First-principles data

Compound; Symmetry; Method; Net moment [μB/atom]
Li2PdPt; No. 164; DFT-r2SCAN; 0.00